First-principles data

The close-packed B-type step (triangular microfacet) on the (111) surface of cubic Al (Fm-3m, No. 225) (not reconstructed, height of one monolayer) was studied in DFT-PBEsol (remark: not checked against measurements; not resolved from the numerical error), where its inverse-square step repulsion constant A (A/w² contribution to the step energy per length at separation w) equals -168 meV Å.
The surface step with line direction [1-11] on the (110) plane of cubic Mo (Im-3m, No. 229) (not reconstructed, height of one monolayer) was studied in r²SCAN+rVV10 on rescaled PBEsol geometries (remark: not checked against measurements; not resolved from the numerical error), where its inverse-square step repulsion constant A (A/w² contribution to the step energy per length at separation w) equals -137 meV Å.
The open ledge with line direction [1-100] on the (0001)-oriented surface of hexagonal Ru (P63/mmc, No. 194) (not reconstructed, height of one monolayer) was studied in DFT-PBEsol (remark: not checked against measurements; not resolved from the numerical error), where its inverse-square step repulsion constant A (A/w² contribution to the step energy per length at separation w) equals 205 meV Å.
Within DFT-PBEsol, the surface step with line direction [1-10] on the (110) plane of cubic AlRu (Pm-3m, No. 221) (not reconstructed, height of one monolayer) (remark: not checked against measurements; not converged with the slab's thickness or the k-mesh; not resolved from the numerical error) is found to have an inverse-square step repulsion constant A (A/w² contribution to the step energy per length at separation w) of 328 meV Å.